Computed values

Bi3InTa4O16 in P2, monoclinic / HSE06 / formation energy -2.25 eV atom⁻¹
Ti2Si2O7 in C2/m, monoclinic / HSE06 / formation energy -3.00 eV atom⁻¹
Cu2AlSe3 in Cc, monoclinic / HSE06 / formation energy -0.56 eV atom⁻¹
Ni3Sn-type Ti3In / PBEsol / formation energy -0.16 eV atom⁻¹
K2Ag2In in Immm, orthorhombic / r2SCAN / formation energy -0.05 eV atom⁻¹
TmP in Fm-3m / r2SCAN / formation energy -1.87 eV atom⁻¹
ZnHf4N3 in P6_3/mmc, hexagonal / r2SCAN / formation energy -1.49 eV atom⁻¹
GdBiTe3 in R3m, rhombohedral / r2SCAN / formation energy -0.93 eV atom⁻¹
Fe5Pt4 in I4/mmm, tetragonal / r2SCAN / formation energy -0.25 eV atom⁻¹
K2GeSe3 in P-1, triclinic / r2SCAN+rVV10 / formation energy -1.01 eV atom⁻¹
Zr3GaN in Cmcm, orthorhombic / r2SCAN / formation energy -1.19 eV atom⁻¹
NaMgVO4 in Pnma, orthorhombic / r2SCAN+U / formation energy -2.60 eV atom⁻¹
Sr2AlH7 in C2/c, monoclinic / HSE06 / formation energy -0.46 eV atom⁻¹
ScAg5 in C2/m, monoclinic / r2SCAN / formation energy -0.10 eV atom⁻¹
Bi2Fe2In2O9 in Pbam, orthorhombic / r2SCAN+U / formation energy -1.59 eV atom⁻¹
Y2SeS2 in Pnma, orthorhombic / r2SCAN / formation energy -2.31 eV atom⁻¹
Nb13In3 in Fm-3, cubic / r2SCAN / formation energy -0.07 eV atom⁻¹
Li2SrAg2 in I4/mmm, tetragonal / r2SCAN / formation energy -0.18 eV atom⁻¹
Ga2GeTe in I-42d, tetragonal / HSEsol / formation energy -0.23 eV atom⁻¹
Ba4O3 in R-3m, rhombohedral / vdW-DF3-opt2 / formation energy -2.32 eV atom⁻¹
CoSbTe in P2/m, monoclinic / r2SCAN+rVV10 / formation energy -0.15 eV atom⁻¹
Y4Sb3Te in Pmmm, orthorhombic / r2SCAN+rVV10 / formation energy -1.49 eV atom⁻¹
ZnAlPS in R3m, rhombohedral / r2SCAN+rVV10 / formation energy -0.86 eV atom⁻¹
Sr3Ru2O9 in P-1, triclinic / r2SCAN / formation energy -2.01 eV atom⁻¹
BiZnVO5 in P21/c / r2SCAN / formation energy -1.99 eV atom⁻¹
TaNbO5 in Pnma / r2SCAN / formation energy -2.90 eV atom⁻¹
Ti6SiN4 in Cmcm / r2SCAN / formation energy -1.62 eV atom⁻¹
Sb2AsS2 in C2/m, monoclinic / r2SCAN+rVV10 / formation energy -0.22 eV atom⁻¹
Hf5Si3 in P6_3/mcm, hexagonal / r2SCAN / formation energy -0.79 eV atom⁻¹; vs experiment: formation enthalpy -559 kJ/mol, or -0.724 eV/atom (298 K)
Na2Cd2TeO6 in C2/m, monoclinic / rev-vdW-DF2 / formation energy -1.40 eV atom⁻¹
Mn3Al2O8 in C2/m, monoclinic / r2SCAN+U / formation energy -2.38 eV atom⁻¹
Ti6ZnSn in Pm-3, cubic / r2SCAN / formation energy -0.20 eV atom⁻¹